Calculated properties

[DFT (r2SCAN)] orthorhombic Hf3 N1 Sc1 in Pmn2₁, dilute Ba impurity: heat of solution of Ba = 3.16 eV, heat of solution of Ba at saturation = 3.16 eV, change of volume by one atom of Ba = 10.2 Å³